{"formula": "gaseous ZnMe(CF3)", "case": "name: methyl(trifluoromethyl)zinc", "xc": "CCSD(T)//ωB97X-D3(BJ)", "remark": "not checked against measurements", "adiabatic ionization energy (AIE) [eV]": 9.84, "adiabatic electron affinity (AEA) [eV]": 0.13, "vertical photodetachment energy of the anion [eV]": 1.16}
{"formula": "gaseous CF3CFICF2", "xc": "ωB97M-V//ωB97X-D3(BJ)", "remark": "not checked against measurements", "adiabatic ionization energy (AIE) [eV]": 8.30}
{"formula": "gaseous Rh(CO)(CNMe)", "case": "name: carbonyl(methyl isocyanide)rhodium", "xc": "CCSD(T)//ωB97X-D3(BJ)", "remark": "not checked against measurements; a ground state's spin is unsure", "adiabatic ionization energy (AIE) [eV]": 6.87}
{"formula": "gaseous SiHClI", "case": "name: chloroiodosilyl radical", "xc": "PBE0-D3(BJ)//ωB97X-D3(BJ)", "adiabatic ionization energy (AIE) [eV]": 7.65}
{"formula": "gaseous MoCl4(SMe)", "case": "name: tetrachloro(methanethiolato)molybdenum", "xc": "ωB97M-V//ωB97X-D3(BJ)", "remark": "not checked against measurements", "adiabatic ionisation energy to the rearranged cation [eV]": 8.44}
{"formula": "gaseous PBr3", "case": "name: phosphorus tribromide", "xc": "r2SCAN-D4//ωB97X-D3(BJ)", "remark": "not checked against measurements", "adiabatic ionization energy (AIE) [eV]": 9.11, "vertical first electron affinity [eV]": 0.43, "adiabatic electron affinity (AEA) [eV]": 1.85, "vertical photodetachment energy of the anion [eV]": 3.43}
{"formula": "gaseous NHF", "case": "name: fluorohydridonitrogen", "xc": "B2GP-PLYP-D3(BJ)//ωB97X-D3(BJ)", "remark": "not checked against measurements; a ground state's spin is unsure", "adiabatic ionization energy (AIE) [eV]": 11.80}
{"formula": "gaseous CuO", "case": "name: copper monoxide", "xc": "B2GP-PLYP-D3(BJ)//ωB97X-D3(BJ)", "remark": "this method's mean absolute error is over its lab check's limit", "adiabatic ionization energy (AIE) [eV]": 9.38}